First-principles data

normal Si–Si bond plus one extra N atom near the interface of SiO2 with Si0.5Ge0.5(001) pseudomorphically strained to Si, depth in Si0.5Ge0.5 = 1.6 Å, relative to interface 1 by HSE06 (remark: one site in one model; a metastable level; the defect moves or rebonds away from this site; its rebonding leaves an atom further out short of a bond; this method missed its lab check) → Fermi level position above the Si0.5Ge0.5 VBM where the stable charge state changes between +1 and 0 0.73 eV